DFT results

* Mg3ScPt12 (P4/mmm, No. 123), neutral Sc_Mg center (site 2 of 2), 32 atoms/cell: HSE06 hybrid DFT DOS near E_F (about ±0.4 eV) 0.598 states/eV per atom
* SrMgPdGe2 (I-4m2, No. 119), Cd_Pd center, 1 out of 5: r2SCAN meta-GGA DOS near E_F (about ±0.4 eV) 0.270 states/eV per atom
* MgRuAs (Pnma), neutral As vacancy, 24-atom cell: r2SCAN+SOC DOS near E_F (about ±0.4 eV) 0.439 states/eV per atom
* CaPd7 (Fm-3m, No. 225), neutral V_Pd center (next to 2 Ca and 10 Pd), 32 atoms/cell: HSE06 hybrid DFT DOS near E_F (about ±0.4 eV) 0.810 states/eV per atom
* TiPd5Sb (P4/mmm): DFT-LDA DOS near E_F (about ±0.4 eV) 0.691 states/eV per atom
* Ti3Sn (Pm-3m, No. 221): WC DOS near E_F (about ±0.4 eV) 1.511 states/eV per atom
* Ti5ZnGa2 (C2/m, No. 12), Hg_Zn center, 1 out of 4: r2SCAN meta-GGA DOS near E_F (about ±0.4 eV) 0.916 states/eV per atom
* TiMo3Se8 (P-6m2, No. 187), I_Se center (site 2 of 4), 1 out of 24: MVS DOS near E_F (about ±0.4 eV) 0.314 states/eV per atom
* Mg5CuNi2O8 (P4/mmm, No. 123), neutral Mg_Ni center (site 2 of 2), 32 atoms/cell: r2SCAN meta-GGA (remark: doubtful) DOS near E_F (about ±0.4 eV) 0.071 states/eV per atom, near-E_F spin polarization 70.11 %, net μ_spin per cell 4.093 μ_B, largest atomic spin magnetic moment 1.642 μ_B
* MgRh2In (Fm-3m, No. 225), Ag_Mg center, 12.5% Ag substitution: DFT (PBEsol) DOS near E_F (about ±0.4 eV) 0.426 states/eV per atom
* MgY4Te5 (I4/m, No. 87), neutral Y_i center, 30 atoms/cell: HSE06 hybrid DFT DOS near E_F (about ±0.4 eV) 0.489 states/eV per atom
* CaZn2GaSi (I-4m2, No. 119), Pb_Ga center, 1 out of 5: AM05 DOS near E_F (about ±0.4 eV) 0.271 states/eV per atom